With PBEsol ΔSCF on r2SCAN+rVV10 geometries, we obtain for a surface Hf atom (bonded to 6 O, and to O of the adsorbate; 1.9 Å below the adsorbate-free surface's top heavy atom; one of 2 alike) beside the adsorbed product of the step Cr(CO)6 → Cr(CO)5* + CO on hydroxylated m-HfO2(-111) with terminal and bridging OH coverages of 2.3 and 2.3 nm⁻² (coverage 0.76 per nm²) (remark: its lab check passed, but had no case like this; the product may have lower forms; less sure, as electrons probably drifted into a level that the hole pulls down; less sure for a transition metal in a compound) a core-level Hf 4f7/2 binding-energy shift (relative to the substrate's own line) of 0.16 eV.